crystal; case; functional; remark; result
bare Ru(0001) slab; "reaction [C5H14NSi]* + Ru(acac)2(CO)2 → acac* + [C5H14NSi]Ru(acac)(CO)2* (Ru(acac)2(CO)2 = bis(acetylacetonato)dicarbonylruthenium) at a full inhibitor layer of (dimethylamino)trimethylsilane (bound by SiMe3(NMe2) → SiC5H14N* + ½ H2; 1.9 per nm²), surface cell area 1.57 nm²"; r²SCAN+rVV10; "not checked against measurements; from a constrained structure, not a true saddle"; "E_TS relative to the separated reactants 3.30 eV; activation barrier from the adsorbed state 4.82 eV"
H-terminated Si(111) (one H per surface Si atom); etch step (*Si)3Si• + BCl3(g) → (*Si)3SiCl + BCl2(g) (the dangling bond taking Cl from BCl3), cell area 1.15 nm²; r²SCAN+rVV10; "this method missed its lab check on barriers; semilocal DFT tends to lower or remove radicals' barriers"; "TS energy relative to isolated reactants 0.61 eV; reverse barrier height measured from the adsorbed product state 0.10 eV"
α-cristobalite SiO₂(101) with 4.9 single Si-OH groups per nm²; "reaction O-AlMe2* + H2O + H2O → O-AlMe(OH)* + CH4 + H2O (co-reactant's ligand exchange; following O-H* + AlMe3 → O-AlMe2* + CH4; the grafted Al is bonded to one O and one OH of the surface), 1.63 nm² supercell"; rev-vdW-DF2//r²SCAN+rVV10; r2SCAN+rVV10 missed its lab check on barriers; "E_TS relative to separated reactants -0.82 eV; activation energy of the reverse reaction starting from the adsorbed products 1.28 eV; energetic span of the reaction path, desorption included (largest rise from any state to a later one) 0.57 eV"
amorphous Al₂O₃ with 7.2×10¹⁴ OH/cm²; "reaction Mo(CO)6 → Mo(CO)5* + CO at a full inhibitor layer of 1-octanethiol (bound by OctSH + OH* → C8H17S* + H2O; 4.5 per nm²), surface cell area 1.11 nm²"; rev-vdW-DF2//r²SCAN+rVV10; "not checked against measurements; from a constrained structure, not a true saddle; one patch of a glass that a learned potential made; the slab has a lower form"; "E_TS relative to the separated reactants 4.30 eV; activation barrier from the adsorbed state 4.66 eV"
amorphous TiO2; reaction Ti-O + H2O → Ti-OH + H-O of one molecule with one Ti-O bond, at one 1.77 Å bond picked as typical, with the attacked Ti bonded to 6 O, and the leaving O to 2 Ti at an angle of 155° to the bond; rev-vdW-DF2 on r²SCAN+rVV10 geometries; "barely checked against measurements; a learned potential made the glass; other bonds change too; probably about 0.2 eV too low, to judge by coupled cluster on molecules; the search is unsure in glasses with a metal; the attacked bond doesn't fully break"; E_TS (vs. free gas + empty glass) 1.19 eV
hydrogen-free a-SiOC containing 9 at.% carbon (Si₄₂C₁₀O₆₄ cell); reaction Si-C + H2O → Si-OH + H-C of one molecule with one Si-C bond, at a representative 1.87 Å Si–C bond, with the attacked Si coordinated by 2 O and 2 C, and the leaving C by 4 Si at 101°, 105° and 127° to that bond; PBE0-D3(BJ) on r²SCAN+rVV10 geometries; "barely checked against measurements; the glass is a bond-switching model; probably about 0.2 eV too low, to judge by coupled cluster on molecules"; "E_TS (vs. free gas + empty glass) 2.46 eV; E_TS − E(lowest state of the molecule beside the bond) 2.33 eV"
amorphous HfO2 with 6.7 OH per nm²; "reaction Hf(NMe2)4 → HfC8H24N4(H)* (in which the surface's O-H bond parts, with what it took from the surface in brackets; Hf(NMe2)4 = tetrakis(dimethylamido)hafnium) at a full inhibitor layer of acetylacetone (enol) (bound by Hacac + OH* → C5H7O2* + H2O; 3.3 per nm²), less one molecule per cell,, 1.19 nm² cell"; rev-vdW-DF2//r²SCAN+rVV10; "not checked against measurements; from a constrained structure, not a true saddle; one patch of a glass that a learned potential made; the top may be a constrained point on the way into the layer"; "E_TS relative to the separated reactants -0.04 eV; shift of the transition-state energy by the inhibitor, inhibited less uninhibited surface, each at its best site 1.83 eV"
bare W(110) slab; "reaction HfCl4 → HfCl3* + Cl* at a full inhibitor layer of HCOOH (bound by HCOOH → CHO2* + ½ H2; 7.4 per nm²), surface cell area 1.48 nm²"; rev-vdW-DF2//r²SCAN+rVV10; "not checked against measurements; the inhibitors move aside, over an unknown barrier"; "E_TS relative to the separated reactants -0.14 eV; activation barrier from the adsorbed state 1.29 eV; shift of the transition-state energy by the inhibitor, inhibited less uninhibited surface, each at its best site 2.48 eV; ΔE_r for forming the adsorbed products from the non-interacting reactants -0.83 eV"
amorphous Si₃N₄, surface groups: 4.3 NH₂/nm² + 4.3 NH/nm²; "reaction N-H* + Ru(cymene)(chd) → N-Ru(cymene)(chd·H)* (Ru(cymene)(chd) = (1,3-cyclohexadiene)(p-cymene)ruthenium) at a full inhibitor layer of acetylacetone (enol) (bound by Hacac + NH2* → C5H7O2* + NH3; 3.4 per nm²), surface cell area 1.16 nm²"; optB88-vdW//r²SCAN+rVV10; "not checked against measurements; from a constrained structure, not a true saddle; its edge-sharing tetrahedra may be unusually reactive; one patch of a glass that a learned potential made; the slab has a lower form"; "E_TS relative to the separated reactants 4.96 eV; activation barrier from the adsorbed state 6.09 eV; shift of the transition-state energy by the inhibitor, inhibited less uninhibited surface, each at its best site 4.67 eV"
bare Mo(110) slab; "reaction Ru(tmm)(CO)3 → Ru(tmm)(CO)2* + CO* (Ru(tmm)(CO)3 = tricarbonyl(trimethylenemethane)ruthenium) at a full inhibitor layer of trimethoxy(propyl)silane (bound by Si(nPr)(OMe)3 → SiC5H13O2* + CH2O* + ½ H2; 2.0 per nm²), surface cell area 1.54 nm²"; r²SCAN+rVV10; "not checked against measurements; from a constrained structure, not a true saddle; the inhibitors move aside, over an unknown barrier; the top may be a constrained point on the way into the layer"; "E_TS relative to the separated reactants 0.44 eV; shift of the transition-state energy by the inhibitor, inhibited less uninhibited surface, each at its best site 5.79 eV"
clean TiN(100); "reaction RuCp2 → C10H9Ru* + H* (by C-H scission, with the H going to the surface's N; RuCp2 = bis(cyclopentadienyl)ruthenium) at a full inhibitor layer of acetic acid (bound by AcOH → C2H3O2* + ½ H2; 5.6 per nm²), surface cell area 1.78 nm²"; rev-vdW-DF2//r²SCAN+rVV10; "not checked against measurements; a higher saddle may lie on the way"; "E_TS relative to the separated reactants 3.19 eV; activation barrier from the adsorbed state 3.60 eV; shift of the transition-state energy by the inhibitor, inhibited less uninhibited surface, each at its best site 2.78 eV"
hydrogenated amorphous silicon carbide (a-SiC:H, 42 at.% H, Si₄₀C₄₄H₆₀ cell); reaction Si-Si + NH3 → Si-NH2 + H-Si of one molecule with one Si-Si bond, lowest among the bonds of this kind examined; PBE0-D3(BJ) on r²SCAN+rVV10 geometries; "barely checked against measurements; the glass is a bond-switching model; probably about 0.2 eV too low, to judge by coupled cluster on molecules"; E_TS (vs. free gas + empty glass) 1.47 eV
amorphous SiO2 with one OH group to six Si (modelled as Si36O75H6); reaction Si-O + H2 → Si-H + H-O of one molecule with one Si-O bond, at one 1.61 Å bond picked as typical, with the attacked Si bonded to 4 O, and the leaving O to 2 Si at an angle of 134° to the bond; r²SCAN+rVV10; "barely checked against measurements; the glass is a bond-switching model; probably about 0.2 eV too low, to judge by coupled cluster on molecules"; "E_TS (vs. free gas + empty glass) 2.64 eV; E_TS − E(lowest state of the molecule beside the bond) 2.74 eV"
hydrogenated amorphous silicon carbon nitride (SiCN:H) with 21 at.% H (model composition Si₄₆N₃₂C₂₆H₂₈); reaction Si-C + H2O → Si-OH + H-C of one molecule with one Si-C bond, attack at the Si of one SiN2C2 unit, 1.92 Å bond picked for low saddle-point energy, leaving C attached to 1 H and 3 Si at 84°, 111° and 113° to this bond; r²SCAN on r²SCAN+rVV10 geometries; "barely checked against measurements; the glass is a bond-switching model; other bonds change too; this glass's gap and easiest reactions may be those of defects; probably about 0.2 eV too low, to judge by coupled cluster on molecules; the highest of 2 saddles; a higher saddle may lie on the way; counted from a lower form of the glass"; E_TS (vs. free gas + empty glass) 0.67 eV
hydrogenated amorphous silicon carbonitride (SiCN:H) with 39% H (modelled as Si36N22C28H54); reaction Si-C + H2 → Si-H + H-C of one molecule with one Si-C bond, at one 1.92 Å bond picked for a low transition state, with the attacked Si bonded to 2 N and 2 C, and the leaving C to 1 H and 3 Si at angles of 93°, 102° and 146° to the bond; r²SCAN+rVV10; "barely checked against measurements; the glass is a bond-switching model; other bonds change too; probably about 0.2 eV too low, to judge by coupled cluster on molecules"; "E_TS (vs. free gas + empty glass) 1.75 eV; E_TS − E(lowest state of the molecule beside the bond) 1.86 eV"
hydroxylated (0001) surface of wurtzite ZnO with 5.6 bridging OH groups per nm²; reaction MoO2Cl2 → MoO2Cl* + Cl*, surface cell area 1.08 nm²; ωB97M-V//r²SCAN+rVV10; "r2SCAN+rVV10 missed its lab check on barriers; a higher saddle may lie on the way; a lower path may exist; other bonds change too; the polar slab has an unscreened field"; E_TS relative to the separated reactants -3.34 eV
organosilicate glass (SiCOH) with one methyl group to three Si (modelled as Si30C10O55H30); reaction Si-CH3 + H2 → Si-H + CH4 of one molecule with one Si-CH3 bond, at one 1.83 Å bond picked for a low transition state, with the attacked Si bonded to 3 O and 1 C, and the leaving C to 3 H and 1 Si at angles of 107°, 112° and 113° to the bond; rev-vdW-DF2 on r²SCAN+rVV10 geometries; "barely checked against measurements; the glass is a bond-switching model; other bonds change too; probably about 0.2 eV too low, to judge by coupled cluster on molecules"; "E_TS (vs. free gas + empty glass) 2.84 eV; E_TS − E(lowest state of the molecule beside the bond) 2.93 eV"
bare Cu(111) slab; "reaction HfCp(NMe2)3 → C11H22HfN3* + H* (by C-H scission; HfCp(NMe2)3 = (cyclopentadienyl)tris(dimethylamido)hafnium) at a full inhibitor layer of methanesulfonic acid (bound by MeSO3H → CH3SO3* + ½ H2; 5.4 per nm²), less one molecule per cell,, surface cell area 1.48 nm²"; rev-vdW-DF2//r²SCAN+rVV10; "not checked against measurements; an unconfirmed saddle; the inhibitors move aside, over an unknown barrier; the reference layer relaxed to a lower form"; "E_TS relative to the separated reactants 0.05 eV; activation barrier from the adsorbed state 0.78 eV; shift of the transition-state energy by the inhibitor, inhibited less uninhibited surface, each at its best site 0.39 eV"
Cu2O(100) with 5.6 bridging OH per nm² (a model of copper's native oxide); "reaction O-[C6H11]* + Hf(NMe2)4 → O-Hf(NMe2)3* + [C6H11]NMe2 (Hf(NMe2)4 = tetrakis(dimethylamido)hafnium) at a full inhibitor layer of 3-hexyne (bound by hexyne + H* → C6H11*; 2.8 per nm²), less one molecule per cell,, 1.43 nm² cell"; r²SCAN+rVV10; "not checked against measurements; an unconfirmed saddle"; "E_TS relative to the separated reactants 0.57 eV; activation barrier from the adsorbed state 1.41 eV"
amorphous WO3 with 4.1 OH per nm² (a model of tungsten's native oxide); "reaction MoCl5 → MoCl4* + Cl* at a full inhibitor layer of butylphosphonic acid (bound by BuPO3H2 + OH* → PC4H10O3* + H2O; 1.4 per nm²), less one molecule per cell,, 1.46 nm² cell"; HSE06-D3(BJ)//r²SCAN+rVV10; "not checked against measurements; an unconfirmed saddle; one patch of a glass that a learned potential made"; "E_TS relative to the separated reactants -0.98 eV; activation barrier from the adsorbed state 0.34 eV; shift of the transition-state energy by the inhibitor, inhibited less uninhibited surface, each at its best site -0.04 eV"
bare Pt(111) slab; reaction MoO2Br2 → MoO2Br* + Br*, surface cell area 1.07 nm²; rev-vdW-DF2//r²SCAN+rVV10; "r2SCAN+rVV10 missed its lab check on barriers; its electronic state is in doubt"; E_TS relative to the separated reactants -0.80 eV
non-crystalline Al₂SiO₅; reaction Si-O + HF → Si-F + H-O of one molecule with one Si-O bond, at a representative 1.7 Å Si–O bond, with the attacked Si coordinated by 4 O, and the leaving O by 2 Si and 1 Al at 92° and 139° to that bond; rev-vdW-DF2 on r²SCAN+rVV10 geometries; "barely checked against measurements; a learned potential made the glass; other bonds change too; probably about 0.2 eV too low, to judge by coupled cluster on molecules; the search is unsure in glasses with a metal; includes a lasting rearrangement of the glass"; E_TS (vs. free gas + empty glass) 1.04 eV